Simulation summary

PBEsol on r2SCAN+rVV10 geometries run on a free-standing (101) film of 3 cation layers cut from tetragonal (P42/nmc) Hf0.5Zr0.5O2, indexed on a 3.6 × 3.6 × 5.2 Å cell, Hf and Zr in alternate planes, with 4 × (O replaced by 2 F) on each face per 45 Å² cell (remark: not checked against measurements; the bare film is only metastable; it may have no barrier to the lower form; only metastable) finished: energy change from the bare film (per O replaced by 2 F, taking up HF and giving off H2O, negative if favorable) = -1.289 eV
r2SCAN on r2SCAN+rVV10 geometries run on a free-standing (112) film of 8 cation layers cut from tetragonal (P42/nmc) ZrO2, indexed on a 3.6 × 3.6 × 5.2 Å cell, with 3 H2O taken up on each face per 37 Å² cell (remark: the same calculation in r2SCAN+rVV10 missed its lab check; the bare film is only metastable; it may have no barrier to the lower form; only metastable) finished: energy change from the bare film (per H2O taken up, negative if favorable) = -1.476 eV